First-principles data

Compound & Space group & Case & measured & Theory & Result \\
\hline
C54-TiSi2 & - & - & resistivity = 15 μΩ cm (bulk) & r2SCAN meta-GGA & resistivity at 300 K 11.1 μΩ cm \\
Ga3Rh5O12 & R3 & temperature: 300 & - & r2SCAN meta-GGA & lattice thermal conductivity in its best direction at 300 K by the Boltzmann equation in r2SCAN 20.36 W/(m K); mean lattice thermal conductivity with one isotope of each element at 300 K by the Boltzmann equation in r2SCAN 19.69 W/(m K); share of the heat-carrying phonons' scattering that is by four-phonon collisions at 300 K by the Boltzmann equation in r2SCAN 3.6 %; free path beyond which half of the heat is carried at 300 K by the Boltzmann equation in r2SCAN 121.5 nm; lattice thermal conductivity along a at 300 K by the Boltzmann equation in r2SCAN 20.36 W/(m K); lattice thermal conductivity along b at 300 K by the Boltzmann equation in r2SCAN 20.36 W/(m K) \\
(112)-oriented Be2SiTe4 surface & I-4 & - & - & r²SCAN+rVV10 & surface energy 0.57 J/m2 \\
(01-12)-oriented BiZnO3 surface & R3 & - & - & r2SCAN meta-GGA & surface energy 0.52 J/m2 \\
ScTaCN & P4/mmm & spin-orbit: if heavy & - & the Boltzmann equation for a metal (r²SCAN, scaled by Ziman's formula, with PBEsol's spin-orbit correction) & phonon-limited resistivity at 77 K by Ziman's formula in r2SCAN, with any correction for spin-orbit coupling 1.94 μΩ cm \\
YAlSe2Cl2 & P2/c & - & - & r²SCAN with the gap of HSE06, with independent particles & film's extinction coefficient k at 193 nm 1.07; film's refractive index n at 193 nm 2.56 \\
As2Te5 & Fdd2 & - & - & HSE06 hybrid DFT & calculated least direct gap 1.52 eV \\
Aurivillius-phase CaBi4Ti4O15 & Cmc21 & - & - & HSE06 hybrid DFT & formation energy -2.37 eV/atom \\
spinel Ni2GeO4 & - & - & - & the spin-polarised Bethe-Salpeter equation (on G0W0's levels from HSE06) & energy of the lowest d-d exciton by the Bethe-Salpeter equation 0.94 eV \\
ordered AgIn0.5Ga0.5Te2 & I-4 & temperature: 300 & - & Boltzmann equation in PET-MAD, on a structure that the potential relaxed and DFT didn't & share of the lattice thermal conductivity that is tunnelling between modes at 300 K by the Boltzmann equation in a learned potential 4.00 %; share of the heat-carrying phonons' scattering that is by four-phonon collisions at 300 K by the Boltzmann equation in a learned potential 22.0 %; free path beyond which half of the heat is carried at 300 K by the Boltzmann equation in a learned potential 117.5 nm; lattice thermal conductivity along a at 300 K by the Boltzmann equation in a learned potential 2.06 W/(m K); lattice thermal conductivity along b at 300 K by the Boltzmann equation in a learned potential 2.06 W/(m K); lattice thermal conductivity along c at 300 K by the Boltzmann equation in a learned potential 1.89 W/(m K) \\
ordered InAs0.25P0.75 & I-42m & - & - & HSE06 hybrid DFT & calculated band gap 1.16 eV \\
Y4CoSc3W4O24 & P1 & - & - & r²SCAN+rVV10 & density 6.44 g/cm³; energy above competing phases 43 meV/atom; cohesive energy 6.90 eV/atom \\
(01-13)-oriented Ca2LaN2 surface & P-3m1 & - & - & r²SCAN+rVV10 & work function 2.41 eV \\
PbTi2GeW2O12 & Pc & - & - & G0W0 with spin-orbit coupling & calculated band gap 3.09 eV \\
TaON & Pmn21 & wavelength: 193 & - & HSE06 with independent particles & absorption coefficient at 193 nm on HSE06's bands 105.66 per μm; electronic permittivity by independent particles on HSE06's bands 6.87 \\
CaGe3Se4 & Cm & - & - & B3LYP & calculated least direct gap 1.99 eV; density 4.31 g/cm³ \\